Computed values

[DFT-r2SCAN] Co2OsSi (space group F-43m): mean atomic volume = 11.8 Å3/atom
[r²SCAN+rVV10] monoclinic HfBr2F (space group C2/m): mean atomic volume = 24.7 Å3/atom
[DFT-r2SCAN] ScAl (space group P4/mmm): net magnetization = 0.00 μB per atom
[DFT-r2SCAN] LaCdAsO (space group P4/nmm): enthalpy of formation = -2.02 eV/atom
[DFT-PBEsol] rhombohedral Fe3GaF12 (space group R-3c): maximum magnetic moment on an individual atom = 3.80 μ_B, μ_0M_s = 0.00 T, magnetic energy difference ΔE = E_other − EFM (lowest-energy other order) = -209 meV per magnetic atom
[DFT-r2SCAN] orthorhombic MgPdCu (space group Pnma): mean atomic volume = 14.5 Å3/atom
[r²SCAN+U] monoclinic GdMgAlTiO6 (space group Pc): enthalpy of formation = -3.40 eV/atom
[the free ion's multiplets] tetragonal K2EuNbO4S (space group P4/nmm): 300 K effective moment of the f-block ion in the free-ion limit = 3.1 μ_B
[DFT-HSE06] monoclinic TlAu2SeBr (space group P21/m): calculated VBM–CBM gap = 1.68 eV
[r²SCAN+rVV10] trigonal Si4BiAs5 (space group P-3m1): volumetric mass density = 4.75 g cm⁻³, E_coh = 3.75 eV/atom, total DOS at the Fermi energy = 0.029 per eV per atom
[r²SCAN+rVV10] monoclinic Rb2Mn3SnAs4 (space group Cm): net magnetization = 0.00 μB per atom
[DFT-r2SCAN] CrWO4 (space group P2/c): net magnetization = 0.67 μB per atom